Computed values

Within r²SCAN, Ba₃La₂Sb₄ (P1̄) is found to have a net magnetic moment of 0.00 μB per atom.

AgNbS₂ (P6₃/mmc) was studied in r²SCAN+rVV10, where its net magnetic moment equals 0.00 μB per atom.